Computed values

| Formula | Symmetry | Functional | Remark | Energy of mixing ΔE_mix (reference states: As₂OS₂ and Sb₂OS₂, both in space group Cmc21) [meV/atom] |
|---|---|---|---|---|
| SbAsOS2 | Cmc21 | MACE-MPA-0+D3(BJ) (machine-learned potential) | doubtful: the cell and its end members may not have kept one structure | -7.982 |
| As1 O2 S4 Sb3 | Cm | HSE06+D3(BJ) | doubtful: it includes the strain energy of another functional's geometry | 12.20 |